{"compound": "PdSi", "space_group": "C2/m", "method": "r2SCAN", "mean radius of the first coordination shell around the palladium site [Å]": 2.760}